DFT results

gas-phase abstraction from Ta(CH3)3Cl2 by atomic chlorine to form Ta(CH2)(CH3)2Cl2 and HCl was studied in ωB97X-D3(BJ), where its first reactant's reacting C–H bond length equals 1.10 angstrom, its Mayer bond order in reactant 1 of the C–H bond involved in the reaction equals 0.93, its q(Ta) (Hirshfeld, reactant 1) equals 0.68 e and its C Hirshfeld charge (reaction site, first reactant) equals -0.27 e. Within ωB97X-D3(BJ), the gas-phase abstraction Mo((CH3)3CN)2(N(CH3)2)2 + CH3 → Mo((CH3)3CN)2(CH3NCH2)(N(CH3)2) + CH4 is found to have a first reactant's reacting C–H bond length of 1.10 angstrom, a Mayer bond order in reactant 1 of the C–H bond involved in the reaction of 0.95, a q(Mo) (Hirshfeld, reactant 1) of 0.76 e and a C Hirshfeld charge (reaction site, first reactant) of -0.07 e. the transition state of the gas-phase abstraction Cu(Me-amd) + O → Cu(CH3NC(CH2)NCH3) + OH (triplet path; Me-amd: N,N'-dimethylacetamidinate) was studied in ωB97X-D3(BJ), where its bond-breaking C···H distance equals 1.34 angstrom, its Mayer bond order of the scissile carbon–hydrogen bond equals 0.51, its d(O–H) of the forming bond equals 1.21 angstrom and its forming-bond O-H Mayer BO equals 0.47. the transition state of the gas-phase abstraction Si(CH3)3(N(CH3)2) + CF3 → Si(CH2)(CH3)2(N(CH3)2) + CHF3 (doublet path) was studied in ωB97X-D3(BJ), where its bond-breaking C···H distance equals 1.30 angstrom, its Mayer bond order of the scissile carbon–hydrogen bond equals 0.59, its d(C–H) of the forming bond equals 1.40 angstrom and its forming-bond C-H Mayer BO equals 0.44. the reactant complex of the gas-phase abstraction Cu(dmap)2 + OH → Cu(CH3N(CH2)CH2CH(CH3)O)(dmap) + H2O (singlet; dmap: 1-dimethylamino-2-propoxide) was studied in ωB97X-D3(BJ), where its C-H bond length (bond that breaks during the reaction) equals 1.10 angstrom, its bond order (Mayer) of the C–H bond broken on going from reactants to products equals 0.94, its r_O–H (bond formed during the reaction) equals 2.35 angstrom and its O-H Mayer bond order (bond formed by the reaction) equals 0.00. Within ωB97X-D3(BJ), gas-phase abstraction from B(CH3)3 by atomic fluorine to form B(CH2)(CH3)2 and HF is found to have a first reactant's reacting C–H bond length of 1.11 angstrom, a Mayer bond order in reactant 1 of the C–H bond involved in the reaction of 0.91 and a C Hirshfeld charge (reaction site, first reactant) of -0.22 e. Within ωB97X-D3(BJ), the reaction of Cu(dmap)2 with CH3 in the gas phase to form Cu(CH3N(CH3)CH2C(CH3)O)(dmap) + CH4 (dmap: 1-dimethylamino-2-propoxide) is found to have a first reactant's reacting C–H bond length of 1.12 angstrom, a Mayer bond order in reactant 1 of the C–H bond involved in the reaction of 0.91, a q(Cu) (Hirshfeld, reactant 1) of 0.57 e and a C Hirshfeld charge (reaction site, first reactant) of -0.01 e. the reactant complex of the gas-phase abstraction Ni(EtCp)2 + F → Ni(cyclo[C(CHCH3)CHCHCHCH])(EtCp) + HF (S = 1/2) was studied in ωB97X-D3(BJ), where its C-H bond length (bond that breaks during the reaction) equals 1.10 angstrom, its bond order (Mayer) of the C–H bond broken on going from reactants to products equals 0.92, its r_F–H (bond formed during the reaction) equals 2.90 angstrom and its F-H Mayer bond order (bond formed by the reaction) equals 0.00. Within ωB97X-D3(BJ), the transition state of the gas-phase abstraction Co(tmeda)Cl2 + O → Co(CH3N(CH2)CH2CH2N(CH3)CH3)Cl2 + OH (doublet path; tmeda: tetramethylethylenediamine) (remark: spin-contaminated) is found to have a bond-breaking C···H distance of 1.32 angstrom, a Mayer bond order of the scissile carbon–hydrogen bond of 0.52, a d(O–H) of the forming bond of 1.17 angstrom and a forming-bond O-H Mayer BO of 0.51. the transition state of the gas-phase abstraction Ga(C2H5)3 + F → Ga(CH3CH)(C2H5)2 + HF (doublet path) was studied in ωB97X-D3(BJ), where its bond-breaking C···H distance equals 1.47 angstrom, its Mayer bond order of the scissile carbon–hydrogen bond equals 0.40, its d(F–H) of the forming bond equals 1.13 angstrom and its forming-bond F-H Mayer BO equals 0.50. the transition state of the gas-phase abstraction Ru(CH2CHCH2)2(cod) + H → Ru(cyclo[CH2CH2CHCHCH2CHCHCH])(CH2CHCH2)2 + H2 (doublet path; cod: 1,5-cyclooctadiene) was studied in ωB97X-D3(BJ), where its bond-breaking C···H distance equals 1.29 angstrom, its Mayer bond order of the scissile carbon–hydrogen bond equals 0.55, its incipient H–H bond length equals 1.01 angstrom and its Mayer bond order of the forming H-H bond equals 0.41. the gas-phase reaction between W(CH3)6 and NH2 yielding W(CH2)(CH3)5 and NH3 by abstraction was studied in ωB97X-D3(BJ), where its first reactant's reacting C–H bond length equals 1.10 angstrom, its Mayer bond order in reactant 1 of the C–H bond involved in the reaction equals 0.94, its q(W) (Hirshfeld, reactant 1) equals 0.64 e and its C Hirshfeld charge (reaction site, first reactant) equals -0.24 e. Within ωB97X-D3(BJ), the reactant complex of the gas-phase abstraction Ru(cymene)(tmm) + CH3 → Ru(cyclo[C(CH(CH2)(CH3))CHCHC(CH3)CHCH])(tmm) + CH4 (doublet; cymene: p-cymene, tmm: trimethylenemethane) is found to have a C-H bond length (bond that breaks during the reaction) of 1.10 angstrom, a bond order (Mayer) of the C–H bond broken on going from reactants to products of 0.96, a r_C–H (bond formed during the reaction) of 3.81 angstrom and a C-H Mayer bond order (bond formed by the reaction) of 0.00. Within ωB97X-D3(BJ), the transition state of the gas-phase abstraction reaction between SiCl(CH3)3 and CF3 to give SiCl(CH2)(CH3)2 and CHF3 (on the doublet potential energy surface) is found to have a bond-breaking C···H distance of 1.31 angstrom, a Mayer bond order of the scissile carbon–hydrogen bond of 0.58, a d(C–H) of the forming bond of 1.39 angstrom and a forming-bond C-H Mayer BO of 0.46. Within ωB97X-D3(BJ), the reactant complex of the gas-phase abstraction Rh(EtCp)(chd) + F → Rh(cyclo[C(CHCH3)CHCHCHCH])(chd) + HF (doublet; chd: 1,3-cyclohexadiene) is found to have a C-H bond length (bond that breaks during the reaction) of 1.10 angstrom, a bond order (Mayer) of the C–H bond broken on going from reactants to products of 0.93, a r_F–H (bond formed during the reaction) of 3.03 angstrom and a F-H Mayer bond order (bond formed by the reaction) of 0.00. the gas-phase reaction between SiH(CH3)3 and CH3 yielding SiH(CH2)(CH3)2 and CH4 by abstraction was studied in ωB97X-D3(BJ), where its first reactant's reacting C–H bond length equals 1.10 angstrom, its Mayer bond order in reactant 1 of the C–H bond involved in the reaction equals 0.93 and its C Hirshfeld charge (reaction site, first reactant) equals -0.24 e.